Simulation summary

PbCl₂(001)/La₂SiO₅(100) heterojunction / r2SCAN+rVV10 with HSE06 band edges (remark: this method missed its lab check) / Ec(PbCl₂) - Ec(La₂SiO₅) -1.99 eV
P4/nmm BiOF(001) on Cmc21 Gd3GaO6(110) / r2SCAN+rVV10 with HSE06 band edges (remark: 4f levels left out; this method missed its lab check) / Ec(BiOF) - Ec(Gd₃GaO₆) -2.33 eV
Pm-3m CsPbCl3(100) on P4/nmm CaHI(001) / r2SCAN+rVV10 with HSE06 band edges (remark: this method missed its lab check) / Ec(CsPbCl₃) - Ec(CaHI) -0.95 eV
C2/c BiVO4(010) on R-3m Bi2Te2S(0001) / r2SCAN+rVV10 with HSE06 band edges (remark: this method missed its lab check) / Ec(BiVO₄) - Ec(Bi₂Te₂S) 0.65 eV
InP(110)/PbCl₂(100) heterojunction / r2SCAN+rVV10 with HSE06 band edges (remark: this method missed its lab check) / Ec(InP) - Ec(PbCl₂) -0.59 eV
Bi₂O₂Se(103)/cubic ZnS(110) heterojunction / r2SCAN+rVV10 with HSE06 band edges / Ec(Bi₂O₂Se) - Ec(ZnS) -1.93 eV
GaAs(111)B/PbBr₂(001) heterojunction / r2SCAN+rVV10 with HSE06 band edges (remark: this method missed its lab check) / Ec(GaAs) - Ec(PbBr₂) -0.03 eV
PbS(100)/BaHfN₂(001) heterojunction / r2SCAN+rVV10 with HSE06 band edges (remark: this method missed its lab check) / Ec(PbS) - Ec(BaHfN₂) -0.99 eV
P-31m BaSb2O6(10-12) on I-43d Bi4Ge3O12(100) / r2SCAN+rVV10 with HSE06 band edges (remark: this method missed its lab check) / Ec(BaSb₂O₆) - Ec(Bi₄Ge₃O₁₂) -0.01 eV
AgSbF₆(110)/CsPbF₃(110) heterojunction / r2SCAN+rVV10 with HSE06 band edges (remark: this method missed its lab check) / Ec(AgSbF₆) - Ec(CsPbF₃) -2.06 eV
Mg₃Sb₂(10-11)/BiF₃(101) heterojunction / r2SCAN+rVV10 with HSE06 band edges (remark: this method missed its lab check) / Ec(Mg₃Sb₂) - Ec(BiF₃) 0.44 eV
PbCl₂(100)/LiH(100) heterojunction / r2SCAN+rVV10 with HSE06 band edges (remark: this method missed its lab check) / Ec(PbCl₂) - Ec(LiH) -3.26 eV
KCl(100)/CaO₂(001) heterojunction / r2SCAN+rVV10 with HSE06 band edges (remark: this method missed its lab check) / Ec(KCl) - Ec(CaO₂) 0.69 eV
BiOCl(001)/Ba₂ZrO₄(001) heterojunction / r2SCAN+rVV10 with HSE06 band edges (remark: this method missed its lab check) / Ec(BiOCl) - Ec(Ba₂ZrO₄) -4.57 eV
Bi₄Ge₃O₁₂(110)/ZnTiO₃(10-14) heterojunction / r2SCAN+rVV10 with HSE06 band edges (remark: this method missed its lab check) / Ec(Bi₄Ge₃O₁₂) - Ec(ZnTiO₃) 0.12 eV
Pnnm Bi2O2S(021) on P4/mmm K2PdCl4(100) / r2SCAN+rVV10 with HSE06 band edges (remark: this method missed its lab check) / Ec(Bi₂O₂S) - Ec(K₂PdCl₄) -0.66 eV